Computed values

compound; case; functional; remark; result
pair of neutral Ne and Fe atoms in vacuum; Ne → Fe (at rest), vs. E_lab, classical scattering on the repulsive part of V(r), lowest state found; scalar-relativistic r²SCAN; not checked against measurements; "S_n(E = 136 eV) 135 eV Å²; S_n(E = 408 eV) 221 eV Å²; S_n(E = 1361 eV) 351 eV Å²; S_n(E = 4084 eV) 481 eV Å²"
pair of neutral Zn and Ir atoms in vacuum; Zn → Ir (at rest), vs. E_lab, classical scattering on the repulsive part of V(r), lowest state found; scalar-relativistic r²SCAN; not checked against measurements; "S_n(E = 134 eV) 225 eV Å²; S_n(E = 402 eV) 435 eV Å²; S_n(E = 1340 eV) 833 eV Å²; S_n(E = 4020 eV) 1420 eV Å²"
pair of neutral F and Ne atoms in vacuum; F → Ne (at rest), vs. E_lab, classical scattering on the repulsive part of V(r), lowest state found; scalar-relativistic r²SCAN; not checked against measurements; "S_n(E = 194 eV) 157 eV Å²; S_n(E = 582 eV) 251 eV Å²; S_n(E = 1941 eV) 371 eV Å²; S_n(E = 5824 eV) 415 eV Å²"
pair of neutral Mo and Ba atoms in vacuum; Mo → Ba (at rest), vs. E_lab, classical scattering on the repulsive part of V(r), lowest state found; scalar-relativistic r²SCAN; not checked against measurements; "S_n(E = 170 eV) 451 eV Å²; S_n(E = 510 eV) 873 eV Å²; S_n(E = 1699 eV) 1610 eV Å²; S_n(E = 5096 eV) 2610 eV Å²"
pair of neutral O and Lu atoms in vacuum; O → Lu (at rest), vs. E_lab, classical scattering on the repulsive part of V(r), lowest state found; scalar-relativistic r²SCAN; not checked against measurements; "S_n(E = 109 eV) 44.7 eV Å²; S_n(E = 327 eV) 84.8 eV Å²; S_n(E = 1091 eV) 150 eV Å²; S_n(E = 3274 eV) 218 eV Å²"
an isolated pair of neutral Li and Mo atoms; lowest electronic state found, classical scattering by the repulsive part of the potential, Li striking Mo at rest, by laboratory energy; scalar-relativistic r²SCAN; not checked against measurements; "S_n(E = 107 eV) 26.7 eV Å²; S_n(E = 322 eV) 41.4 eV Å²; S_n(E = 1072 eV) 59.5 eV Å²; S_n(E = 3217 eV) 67.4 eV Å²"
pair of neutral Ti and Sb atoms in vacuum; Sb → Ti (at rest), vs. E_lab, classical scattering on the repulsive part of V(r), lowest state found; scalar-relativistic r²SCAN; not checked against measurements; "S_n(E = 354 eV) 671 eV Å²; S_n(E = 1063 eV) 1220 eV Å²; S_n(E = 3544 eV) 2080 eV Å²; S_n(E = 10631 eV) 3200 eV Å²"
pair of neutral Be and Ni atoms in vacuum; Be → Ni (at rest), vs. E_lab, classical scattering on the repulsive part of V(r), lowest state found; scalar-relativistic r²SCAN; not checked against measurements; "S_n(E = 115 eV) 43.1 eV Å²; S_n(E = 346 eV) 70.9 eV Å²; S_n(E = 1154 eV) 99.8 eV Å²; S_n(E = 3461 eV) 119 eV Å²"
pair of neutral Mo and Hf atoms in vacuum; Hf → Mo (at rest), vs. E_lab, classical scattering on the repulsive part of V(r), lowest state found; scalar-relativistic r²SCAN; not checked against measurements; "S_n(E = 286 eV) 603 eV Å²; S_n(E = 858 eV) 1220 eV Å²; S_n(E = 2860 eV) 2430 eV Å²; S_n(E = 8581 eV) 4090 eV Å²"
pair of neutral B and Sc atoms in vacuum; B → Sc (at rest), vs. E_lab, classical scattering on the repulsive part of V(r), lowest state found; scalar-relativistic r²SCAN; not checked against measurements; "S_n(E = 124 eV) 72.8 eV Å²; S_n(E = 372 eV) 119 eV Å²; S_n(E = 1240 eV) 161 eV Å²; S_n(E = 3721 eV) 185 eV Å²"
pair of neutral Ca and Cs atoms in vacuum; Cs → Ca (at rest), vs. E_lab, classical scattering on the repulsive part of V(r), lowest state found; scalar-relativistic r²SCAN; not checked against measurements; "S_n(E = 432 eV) 805 eV Å²; S_n(E = 1295 eV) 1400 eV Å²; S_n(E = 4316 eV) 2280 eV Å²; S_n(E = 12949 eV) 3400 eV Å²"
pair of neutral Ca and Ge atoms in vacuum; Ca → Ge (at rest), vs. E_lab, classical scattering on the repulsive part of V(r), lowest state found; scalar-relativistic r²SCAN; not checked against measurements; "S_n(E = 155 eV) 269 eV Å²; S_n(E = 466 eV) 472 eV Å²; S_n(E = 1552 eV) 776 eV Å²; S_n(E = 4655 eV) 1160 eV Å²"